Calculated properties

When the Se_C defect in 4H-silicon carbide (4H polytype, charge +1, spin 1/2, on the hexagonal site of C, about Cs symmetry, nucleus: Si with 4 C at 1.88 to 1.90 Å, 2.68 Å from the atom with the most spin) is calculated with HSE (remark: the isotropic part lacks core polarization), the isotropic ²⁹Si hyperfine coupling a is 3.78 MHz and the axial ²⁹Si hyperfine coupling b (A∥ = a + 2b) is -2.02 MHz.

When Pt on Si's site next to interstitial Na in diamond cubic Si (space group Fd-3m) (charge 0, spin 1/2, about C1 symmetry, nucleus: Si with 1 Pt at 2.33 Å and 3 Si at 2.33 to 2.38 Å, 2.33 Å from the atom with the most spin) is calculated with HSE (remark: the ground state is unsure; the isotropic part lacks core polarization), the isotropic ²⁹Si hyperfine coupling a is -64.2 MHz and the axial ²⁹Si hyperfine coupling b (A∥ = a + 2b) is -17.0 MHz.